DFT results

- film of yttrium nitride (100) on Ca4Bi2O (001): r2SCAN+rVV10 with HSE06 band edges valence offset (film less substrate) -0.93 eV, conduction offset (film less substrate) -0.79 eV
- Zn0.9Al0.1O1.05/gallium nitride heterojunction: DFT-r2SCAN (remark: a learned potential made the glass) insulator density 5.150 g/cm³, insulator's optical permittivity 3.885
- chromium (110) coating on rhenium trioxide (110) (rhenium trioxide structure): r2SCAN+rVV10 spacing 0.91 Å
- Ag3Sn (021)/phosphorus (010): r2SCAN+rVV10 with HSE06 band edges (remark: this method failed a lab check: a barrier's change between two metals on one substrate) electron barrier 0.24 eV, hole barrier 0.15 eV